First-principles data

Within DFT (PBE), BaLa₂TiO₆ (space group R32) (at a pressure of 4 GPa) is found to have a unit-cell edge length a of 6.148 Å, a lattice constant c of 15.77 Å, a mass density of 5.397 g/cm^3, an average nearest-neighbor distance of 2.100 Å and a volumetric strain of -5.573 %.